DFT results

TaWSi<sub>4</sub> in P4/mmm, no. 123, (103) slab / r2SCAN / surface energy 2.34 J/m2
Co7Ni8Ga in P4/mmm, (113) surface / r2SCAN / surface energy 2.25 J/m2
Cs<sub>2</sub>Si<sub>2</sub>Te<sub>5</sub> in P2<sub>1</sub>3, no. 198, (110) slab / r2SCAN+rVV10 / surface energy 0.19 J/m2
Pb<sub>2</sub>SnGeTe<sub>4</sub> in P1, no. 1, (21-1) slab / r2SCAN / surface energy 0.22 J/m2
takedaite (Ca<sub>3</sub>(BO<sub>3</sub>)<sub>2</sub>), (0001) slab / r2SCAN / surface energy 0.68 J/m2
NF<sub>3</sub> in P-1, no. 2, (01-1) slab / r2SCAN+rVV10 / surface energy 0.09 J/m2
Ti<sub>2</sub>MoSi in Ama2, no. 40, (122) slab / r2SCAN / surface energy 2.22 J/m2
In2PN in I-42d, (211) surface / r2SCAN / surface energy 1.10 J/m2